Simulation summary

rev-vdW-DF2 run on CoTe2 (P-3m1), two-dimensional (2D) nanosheet, 2 layers thick finished: vacuum work function = 5.04 eV
GGA-PBEsol run on Ni2GeSi(010) (Pmc21), 17.3 Å thin film finished: vacuum work function = 4.41 eV